Relaxed structures from a DFT study of EtSH adsorbed on bare monoclinic ZrO2(001)

They can include metastable forms and reference structures, such as a clean host or a free molecule. Learned potentials proposed many of the starting structures, and made any amorphous part.

A slab (C2H6O64SZr32), relaxed in r2SCAN+rVV10 with the first 24 atoms held:
105
Lattice="10.2553 0 0 0 10.4642 0 0 0 31" pbc="T T F"
O 4.068 3.734 5
O 9.196 3.734 5
O 4.068 8.966 5
O 9.196 8.966 5
O 1.314 1.067 5.239
O 6.441 1.067 5.239
O 1.314 6.299 5.239
O 6.441 6.299 5.239
Zr 2.827 5.001 5.897
Zr 7.954 5.001 5.897
Zr 2.827 10.233 5.897
Zr 7.954 10.233 5.897
Zr 0.121 2.426 6.085
Zr 5.249 2.426 6.085
Zr 0.121 7.658 6.085
Zr 5.249 7.658 6.085
O 1.55 3.726 6.686
O 6.678 3.726 6.686
O 1.55 8.959 6.686
O 6.678 8.959 6.686
O 3.697 1.302 6.989
O 8.825 1.302 6.989
O 3.697 6.534 6.989
O 8.825 6.534 6.989
O 3.953 3.988 7.612
O 9.08 3.991 7.612
O 3.952 9.223 7.614
O 9.084 9.222 7.608
O 0.93 1.582 7.972
O 6.055 1.587 7.973
O 0.93 6.815 7.968
O 6.059 6.815 7.969
Zr 2.49 2.84 8.507
Zr 7.618 2.84 8.504
Zr 2.489 8.071 8.504
Zr 7.622 8.07 8.501
Zr 4.809 0.238 8.813
Zr 9.938 0.233 8.811
Zr 4.814 5.465 8.807
Zr 9.937 5.47 8.811
O 1.23 4.185 9.337
O 6.361 4.183 9.341
O 1.228 9.412 9.344
O 6.369 9.429 9.325
O 3.264 1.325 9.74
O 8.398 1.331 9.734
O 3.273 6.559 9.729
O 8.4 6.564 9.731
O 3.613 3.888 10.246
O 8.738 3.9 10.246
O 3.615 9.129 10.248
O 8.755 9.133 10.236
O 0.531 6.286 10.645
O 5.653 6.27 10.64
O 0.521 1.044 10.653
O 5.645 1.04 10.657
Zr 2.081 4.998 11.164
Zr 7.202 4.995 11.172
Zr 2.082 10.23 11.171
Zr 7.208 10.226 11.158
Zr 4.384 2.383 11.498
Zr 9.516 2.396 11.478
Zr 4.396 7.619 11.472
Zr 9.543 7.641 11.48
O 0.806 3.672 12.01
O 5.941 3.655 12.018
O 0.854 8.881 12.033
O 5.979 8.853 11.97
O 2.917 1.229 12.388
O 8.036 1.255 12.373
O 2.933 6.474 12.364
O 8.073 6.485 12.365
O 8.339 9.168 12.945
O 3.182 3.925 12.963
O 8.308 3.937 12.984
O 3.209 9.156 13.005
O 0.178 1.532 13.307
O 5.306 1.519 13.336
O 5.338 6.739 13.29
O 0.218 6.77 13.324
Zr 6.802 8.023 13.845
Zr 1.615 2.834 13.889
Zr 6.751 2.809 13.896
Zr 1.646 8.067 13.938
Zr 4.028 0.218 14.133
Zr 9.148 0.252 14.071
Zr 4.068 5.444 14.058
Zr 9.193 5.47 14.075
O 0.381 9.423 14.729
O 5.672 9.415 14.683
O 0.424 4.186 14.76
O 5.569 4.17 14.758
O 7.92 1.514 15.003
O 2.805 1.6 14.979
O 2.826 6.675 14.983
O 7.952 6.726 14.987
S 2.959 9.331 16.391
H 4.847 8.034 16.797
H 2.635 0.015 17.009
H 5.733 10.342 17.043
C 4.331 8.749 17.437
C 5.255 9.858 17.895
H 3.882 8.208 18.269
H 4.721 0.142 18.482
H 6.04 9.436 18.527

A slab (C2H6O64SZr32), relaxed in r2SCAN+rVV10 with the first 24 atoms held:
105
Lattice="10.2553 0 0 0 10.4642 0 0 0 31" pbc="T T F"
O 4.068 3.734 5
O 9.196 3.734 5
O 4.068 8.966 5
O 9.196 8.966 5
O 1.314 1.067 5.239
O 6.441 1.067 5.239
O 1.314 6.299 5.239
O 6.441 6.299 5.239
Zr 2.827 5.001 5.897
Zr 7.954 5.001 5.897
Zr 2.827 10.233 5.897
Zr 7.954 10.233 5.897
Zr 0.121 2.426 6.085
Zr 5.249 2.426 6.085
Zr 0.121 7.658 6.085
Zr 5.249 7.658 6.085
O 1.55 3.726 6.686
O 6.678 3.726 6.686
O 1.55 8.959 6.686
O 6.678 8.959 6.686
O 3.697 1.302 6.989
O 8.825 1.302 6.989
O 3.697 6.534 6.989
O 8.825 6.534 6.989
O 3.953 3.991 7.615
O 9.085 3.99 7.605
O 3.952 9.22 7.614
O 9.081 9.223 7.612
O 0.93 1.585 7.968
O 6.057 1.584 7.972
O 0.928 6.819 7.973
O 6.053 6.821 7.976
Zr 2.488 2.842 8.506
Zr 7.623 2.84 8.498
Zr 2.489 8.073 8.509
Zr 7.618 8.073 8.504
Zr 4.812 0.233 8.809
Zr 9.939 0.238 8.809
Zr 4.808 5.469 8.814
Zr 9.937 5.467 8.811
O 1.238 4.194 9.335
O 6.372 4.202 9.319
O 1.232 9.421 9.338
O 6.359 9.415 9.34
O 3.271 1.328 9.735
O 8.399 1.333 9.73
O 3.262 6.556 9.743
O 8.394 6.563 9.736
O 3.62 3.898 10.25
O 8.756 3.902 10.228
O 8.738 9.132 10.245
O 3.61 9.12 10.254
O 5.644 1.027 10.646
O 0.531 1.054 10.637
O 0.519 6.279 10.652
O 5.637 6.262 10.668
Zr 2.089 5.013 11.167
Zr 7.209 4.989 11.156
Zr 2.079 10.234 11.169
Zr 7.2 10.222 11.172
Zr 4.397 2.387 11.474
Zr 9.533 2.402 11.469
Zr 4.383 7.614 11.504
Zr 9.514 7.628 11.481
O 0.858 3.647 12.001
O 5.999 3.594 11.954
O 0.806 8.905 12.006
O 5.949 8.874 12.018
O 8.064 1.246 12.36
O 2.918 1.26 12.38
O 2.904 6.484 12.393
O 8.038 6.476 12.375
O 8.355 3.926 12.945
O 3.217 3.946 13.007
O 3.183 9.181 12.974
O 8.309 9.161 12.985
O 0.213 1.528 13.294
O 5.329 1.501 13.296
O 0.176 6.762 13.31
O 5.297 6.759 13.353
Zr 6.814 2.776 13.844
Zr 1.643 2.832 13.88
Zr 6.744 8.048 13.903
Zr 1.623 8.063 13.888
Zr 4.056 0.231 14.083
Zr 9.203 0.227 14.069
Zr 9.147 5.484 14.069
Zr 4.027 5.458 14.166
O 0.422 4.178 14.72
O 5.699 4.179 14.65
O 0.444 9.427 14.76
O 5.556 9.418 14.752
O 2.821 1.51 15.008
O 7.974 1.481 14.983
O 2.795 6.842 14.989
O 7.934 6.756 14.993
H 3.345 2.998 16.258
S 3.586 4.287 16.631
H 1.308 5.016 16.637
C 1.988 4.69 17.42
H 1.208 2.678 17.525
H 2.218 5.534 18.07
C 1.434 3.511 18.194
H 0.506 3.802 18.691
H 2.134 3.158 18.952

A slab (C2H6O64SZr32), relaxed in r2SCAN+rVV10 with the first 24 atoms held:
105
Lattice="10.2553 0 0 0 10.4642 0 0 0 31" pbc="T T F"
O 4.068 3.734 5
O 9.196 3.734 5
O 4.068 8.966 5
O 9.196 8.966 5
O 1.314 1.067 5.239
O 6.441 1.067 5.239
O 1.314 6.299 5.239
O 6.441 6.299 5.239
Zr 2.827 5.001 5.897
Zr 7.954 5.001 5.897
Zr 2.827 10.233 5.897
Zr 7.954 10.233 5.897
Zr 0.121 2.426 6.085
Zr 5.249 2.426 6.085
Zr 0.121 7.658 6.085
Zr 5.249 7.658 6.085
O 1.55 3.726 6.686
O 6.678 3.726 6.686
O 1.55 8.959 6.686
O 6.678 8.959 6.686
O 3.697 1.302 6.989
O 8.825 1.302 6.989
O 3.697 6.534 6.989
O 8.825 6.534 6.989
O 3.958 3.99 7.605
O 9.08 3.991 7.615
O 3.953 9.223 7.612
O 9.079 9.22 7.614
O 0.93 1.584 7.972
O 6.058 1.584 7.968
O 0.925 6.821 7.976
O 6.056 6.818 7.972
Zr 2.495 2.84 8.497
Zr 7.616 2.841 8.506
Zr 2.49 8.073 8.503
Zr 7.617 8.072 8.509
Zr 4.811 0.238 8.81
Zr 9.94 0.233 8.809
Zr 4.81 5.467 8.811
Zr 9.936 5.469 8.814
O 1.244 4.201 9.319
O 6.365 4.194 9.335
O 1.232 9.414 9.34
O 6.36 9.42 9.338
O 3.272 1.333 9.73
O 8.399 1.327 9.735
O 3.267 6.563 9.736
O 8.39 6.556 9.743
O 3.628 3.902 10.228
O 8.747 3.898 10.25
O 3.611 9.132 10.245
O 8.738 9.119 10.253
O 0.517 1.027 10.646
O 5.659 1.053 10.637
O 0.51 6.262 10.668
O 5.647 6.28 10.652
Zr 2.081 4.988 11.156
Zr 7.217 5.012 11.167
Zr 2.072 10.221 11.172
Zr 7.207 10.233 11.169
Zr 4.405 2.402 11.469
Zr 9.525 2.386 11.475
Zr 4.386 7.628 11.48
Zr 9.511 7.614 11.504
O 0.871 3.593 11.955
O 5.986 3.646 12.002
O 0.82 8.874 12.018
O 5.933 8.905 12.006
O 2.937 1.246 12.36
O 8.046 1.259 12.381
O 2.91 6.475 12.375
O 8.031 6.483 12.393
O 3.227 3.925 12.945
O 8.345 3.945 13.007
O 3.181 9.16 12.984
O 8.31 9.179 12.974
O 0.201 1.5 13.296
O 5.341 1.528 13.295
O 5.303 6.762 13.309
O 0.169 6.758 13.353
Zr 1.686 2.776 13.845
Zr 6.77 2.833 13.88
Zr 1.616 8.047 13.903
Zr 6.751 8.062 13.888
Zr 4.076 0.226 14.068
Zr 9.183 0.229 14.082
Zr 4.018 5.483 14.069
Zr 9.154 5.457 14.166
O 0.571 4.177 14.652
O 5.549 4.179 14.72
O 0.428 9.417 14.752
O 5.571 9.425 14.759
O 2.846 1.48 14.983
O 7.949 1.508 15.009
O 2.806 6.756 14.993
O 7.921 6.84 14.989
H 8.47 2.986 16.239
S 8.706 4.274 16.626
H 6.443 5.048 16.642
H 6.287 2.664 17.396
C 7.105 4.664 17.416
C 6.513 3.455 18.113
H 7.339 5.465 18.116
H 5.58 3.736 18.605
H 7.191 3.051 18.866

A slab (C2H6O64SZr32), relaxed in r2SCAN+rVV10 with the first 24 atoms held:
105
Lattice="10.2553 0 0 0 10.4642 0 0 0 31" pbc="T T F"
O 4.068 3.734 5
O 9.196 3.734 5
O 4.068 8.966 5
O 9.196 8.966 5
O 1.314 1.067 5.239
O 6.441 1.067 5.239
O 1.314 6.299 5.239
O 6.441 6.299 5.239
Zr 2.827 5.001 5.897
Zr 7.954 5.001 5.897
Zr 2.827 10.233 5.897
Zr 7.954 10.233 5.897
Zr 0.121 2.426 6.085
Zr 5.249 2.426 6.085
Zr 0.121 7.658 6.085
Zr 5.249 7.658 6.085
O 1.55 3.726 6.686
O 6.678 3.726 6.686
O 1.55 8.959 6.686
O 6.678 8.959 6.686
O 3.697 1.302 6.989
O 8.825 1.302 6.989
O 3.697 6.534 6.989
O 8.825 6.534 6.989
O 3.952 3.991 7.615
O 9.085 3.99 7.606
O 3.952 9.22 7.614
O 9.08 9.223 7.612
O 0.93 1.585 7.968
O 6.057 1.584 7.972
O 0.928 6.819 7.973
O 6.052 6.822 7.976
Zr 2.487 2.842 8.506
Zr 7.622 2.841 8.498
Zr 2.488 8.074 8.509
Zr 7.617 8.074 8.504
Zr 4.811 0.233 8.809
Zr 9.937 0.239 8.809
Zr 4.808 5.47 8.814
Zr 9.937 5.468 8.811
O 1.236 4.194 9.335
O 6.371 4.202 9.319
O 1.232 9.422 9.337
O 6.358 9.415 9.339
O 3.27 1.328 9.735
O 8.399 1.333 9.73
O 3.261 6.557 9.743
O 8.394 6.564 9.736
O 8.755 3.904 10.229
O 8.737 9.133 10.245
O 3.618 3.899 10.25
O 3.61 9.12 10.252
O 5.643 1.028 10.646
O 0.53 1.055 10.637
O 0.518 6.28 10.652
O 5.636 6.263 10.668
Zr 2.088 5.013 11.168
Zr 7.207 4.99 11.156
Zr 2.079 10.236 11.168
Zr 7.199 10.223 11.172
Zr 4.396 2.388 11.474
Zr 9.532 2.404 11.469
Zr 4.382 7.615 11.504
Zr 9.512 7.629 11.479
O 0.857 3.648 12.003
O 5.998 3.595 11.954
O 0.804 8.907 12.004
O 5.946 8.875 12.018
O 8.064 1.248 12.359
O 2.916 1.262 12.38
O 2.901 6.484 12.393
O 8.036 6.477 12.375
O 8.353 3.928 12.946
O 3.215 3.948 13.009
O 3.181 9.183 12.971
O 8.307 9.162 12.985
O 0.211 1.531 13.297
O 5.328 1.502 13.295
O 0.174 6.764 13.307
O 5.294 6.758 13.353
Zr 6.811 2.779 13.845
Zr 1.642 2.834 13.883
Zr 6.742 8.048 13.902
Zr 1.62 8.066 13.884
Zr 4.055 0.231 14.082
Zr 9.2 0.229 14.069
Zr 9.146 5.486 14.07
Zr 4.023 5.46 14.168
O 0.421 4.183 14.72
O 5.695 4.181 14.651
O 0.441 9.427 14.758
O 5.553 9.418 14.752
O 2.823 1.511 15.009
O 7.969 1.482 14.982
O 7.932 6.758 14.993
O 2.794 6.851 14.987
H 3.36 2.985 16.263
S 3.598 4.274 16.638
H 1.245 4.748 16.718
C 2.024 4.689 17.475
H 2.473 6.796 17.53
H 1.808 3.862 18.153
C 2.199 5.999 18.221
H 1.257 6.272 18.701
H 2.965 5.922 18.994

A slab (C2H6O64SZr32), relaxed in r2SCAN+rVV10 with the first 24 atoms held:
105
Lattice="10.2553 0 0 0 10.4642 0 0 0 31" pbc="T T F"
O 4.068 3.734 5
O 9.196 3.734 5
O 4.068 8.966 5
O 9.196 8.966 5
O 1.314 1.067 5.239
O 6.441 1.067 5.239
O 1.314 6.299 5.239
O 6.441 6.299 5.239
Zr 2.827 5.001 5.897
Zr 7.954 5.001 5.897
Zr 2.827 10.233 5.897
Zr 7.954 10.233 5.897
Zr 0.121 2.426 6.085
Zr 5.249 2.426 6.085
Zr 0.121 7.658 6.085
Zr 5.249 7.658 6.085
O 1.55 3.726 6.686
O 6.678 3.726 6.686
O 1.55 8.959 6.686
O 6.678 8.959 6.686
O 3.697 1.302 6.989
O 8.825 1.302 6.989
O 3.697 6.534 6.989
O 8.825 6.534 6.989
O 3.953 3.993 7.605
O 9.086 3.987 7.608
O 3.955 9.218 7.606
O 9.079 9.226 7.612
O 0.93 1.579 7.969
O 6.06 1.579 7.968
O 0.931 6.81 7.977
O 6.056 6.818 7.969
Zr 2.495 2.833 8.496
Zr 7.627 2.83 8.501
Zr 2.493 8.073 8.507
Zr 7.619 8.069 8.502
Zr 4.821 0.222 8.809
Zr 9.928 0.244 8.814
Zr 4.805 5.473 8.808
Zr 9.944 5.457 8.816
O 6.377 4.203 9.313
O 1.222 9.418 9.341
O 1.219 4.154 9.358
O 6.357 9.397 9.357
O 3.276 1.318 9.723
O 8.387 1.317 9.726
O 3.266 6.559 9.735
O 8.402 6.558 9.735
O 3.622 3.895 10.214
O 8.767 3.893 10.238
O 3.606 9.117 10.231
O 8.737 9.128 10.239
O 5.656 1.034 10.636
O 0.529 1.066 10.656
O 0.517 6.264 10.666
O 5.653 6.283 10.654
Zr 7.21 4.989 11.135
Zr 2.079 10.231 11.147
Zr 2.08 4.969 11.179
Zr 7.212 10.239 11.175
Zr 4.408 2.404 11.45
Zr 9.581 2.439 11.523
Zr 4.367 7.602 11.505
Zr 9.523 7.638 11.468
O 6.005 3.604 11.934
O 0.791 8.92 12.006
O 0.869 3.668 12.118
O 5.867 8.973 12.065
O 2.897 1.291 12.349
O 8.095 1.268 12.363
O 2.914 6.422 12.376
O 8.005 6.513 12.372
O 3.285 3.878 12.93
O 8.343 3.956 12.933
O 3.172 9.127 12.905
O 8.29 9.179 12.952
O 5.331 1.522 13.283
O 0.15 6.773 13.321
O 5.281 6.773 13.339
O 0.232 1.554 13.388
Zr 6.8 2.805 13.842
Zr 1.901 2.614 13.914
Zr 6.748 8.028 13.871
Zr 1.58 8.093 13.903
Zr 4.208 0.057 13.99
Zr 9.05 5.549 14.041
Zr 9.174 0.252 14.081
Zr 3.996 5.423 14.155
O 5.726 4.246 14.636
O 0.258 4.167 14.821
O 0.35 9.403 14.775
O 5.634 9.364 14.828
O 2.834 1.102 14.915
O 2.784 6.879 14.934
O 7.923 1.501 14.986
O 7.897 6.771 15.014
H 0.59 4.29 15.723
S 2.868 3.94 16.075
H 4.626 2.303 16.167
C 4.113 2.899 16.92
H 4.84 3.59 17.347
H 2.752 1.341 17.525
C 3.471 2.024 17.977
H 4.239 1.433 18.481
H 2.958 2.627 18.727
